Calculated properties

According to r2SCAN+rVV10, Sr3Ca3As4P2 in P-62m has a second-order elastic constant C11 of 87.9 GPa, a second-order elastic constant C12 of 33.6 GPa, a second-order elastic constant C13 of 27.3 GPa, a second-order elastic constant C33 of 96.5 GPa and a second-order elastic constant C44 of 31.4 GPa.